Simulation summary

SOGGA run on hexagonal NaBeP (sodium beryllium phosphide) (space group P6_3/mmc, #194), (11-20) slab, slab thickness = 3.7 Å finished: E_vac − E_CBM = 2.33 eV
DFT-r2SCAN run on rhombohedral AlIn2Ga3PAs5 (space group R3, #146) finished: strong-absorption onset (α = 10 μm⁻¹) = 2.213 eV, spectral reflectance at 589 nm = 34.91 %, refractive index at 589 nm = 3.862, extinction coefficient at 589 nm = 0.307, refractive index at 193 nm = 1.279, extinction coefficient at 193 nm = 2.616
rev-vdW-DF2 run on Ge3Si13 (space group Pmm2), neutral Si-on-Ge antisite (site 3 of 3), 32-atom cell, Ge-rich (remark: doubtful: it includes the strain energy of another functional's geometry) finished: formation energy E_f = -0.12 eV
DFT-PBEsol run on tetragonal intermetallic Ti2MoAu (space group P4/mmm, #123), (1 1 0) slab, slab thickness = 6.8 Å finished: surface energy = 2.14 J/m^2
DFT-PBEsol run on orthorhombic Mg2HgZn2Te5 (magnesium mercury zinc telluride) (space group Imm2, #44), (1 0 0) slab, slab thickness = 4.4 Å finished: surface energy = 0.26 J/m^2
DFT-r2SCAN run on tetragonal intermetallic CoNi2Cu (space group I4/mmm, #139), (1 0 0) slab, slab thickness = 3.5 Å finished: calculated band gap = 0.00 eV
DFT-PBEsol run on triclinic intermetallic Mg8Rh2Au (space group P-1, #2), neutral interstitial H, 33-atom supercell, elemental reference states finished: formation energy E_f = -0.36 eV
r2SCAN+rVV10 run on tetragonal CaCo4P2 (calcium cobalt phosphide) (space group P4_2/mnm, #136), neutral P-site vacancy, 28-atom supercell, elemental reference states (remark: doubtful: the cells may be in different spin or electronic states, so their differences needn't come from the stated change) finished: formation energy E_f = 3.13 eV
PBEsol+DMFT run on Co2FeSi (space group Fm-3m), Zn substituting for Co, 1 in 16 finished: largest persistent d-electron local moment in the paramagnet = 2.499 Bohr magnetons, largest equal-time local magnetic moment of any d shell = 2.708 Bohr magnetons
DFT-HSE06 run on hexagonal CaLaNi4Ge2 (calcium lanthanum nickel germanide) (space group P-6m2, #187), (11-20) slab, slab thickness = 6.1 Å finished: calculated band gap = 0.00 eV
DFT-r2SCAN run on tetragonal Ba2AuIn4Ge3 (barium gold indium germanide) (space group P-4m2, #115), neutral Ge-site vacancy (4-fold site), calculated in a cell of 30 atoms finished: mean density of states in a window of roughly ±0.4 eV centred on E_F = 0.374 states/eV per atom
HSE06+D3 run on rhombohedral Nb2Mo2O11 (niobium molybdenum oxide) (space group R-3m, #166), nanosheet, 2 ML finished: energy of cleavage = 0.41 J/m^2
PBEsol+D3(BJ) run on trigonal Ga6P4AsSb (space group P3m1, #156), neutral P-site vacancy (site 4 of 4), calculated in a cell of 36 atoms (remark: doubtful) finished: total spin magnetic moment of the cell = 0.250 Bohr magnetons, largest atomic spin magnetic moment = 0.021 Bohr magnetons
HISS run on double perovskite Sr2AlNbO6, Nb-site Se, 1 of 4 replaced finished: calculated HOMO-LUMO gap = 1.479 eV, total spin magnetic moment of the cell = 1 Bohr magnetons, largest atomic spin magnetic moment = 0.191 Bohr magnetons
DFT-r2SCAN run on orthorhombic TiMo3S6Se2 (space group Pmm2, #25), neutral Mo-on-Ti antisite defect, calculated in a cell of 48 atoms finished: mean density of states in a window of roughly ±0.4 eV centred on E_F = 0.247 states/eV per atom
HSE03 run on monoclinic AuAlS2 (gold aluminum sulfide) (space group P2/c, #13), (0 1 0) slab, slab thickness = 7.1 Å finished: calculated band gap = 2.36 eV